First-principles data

hafnium titanate(100) surface in I-4m2, tetragonal, slab thickness = 3.9 Å; r²SCAN; mean nearest-neighbour distance 1.894 angstrom; distance between the top and bottom atomic planes of the slab 3.259 angstrom; shortest interatomic distance d_min 1.786 angstrom